{"formula": "acetic-acid-assisted wet-etch step in which water cleaves the Si-O bond of Si(OSiH₃)₃-OH, a cluster representing SiO₂", "case": "plus 3 explicit H2O, etchant conc. 1 M, proceeding associatively on a path other than the lowest found", "xc": "ωB97M-V/SMD//B3LYP-D4", "remark": "this method missed its lab check", "Gibbs free energy barrier at 25 °C (largest rise from the reactants or any preceding minimum) [kJ/mol]": 76.4}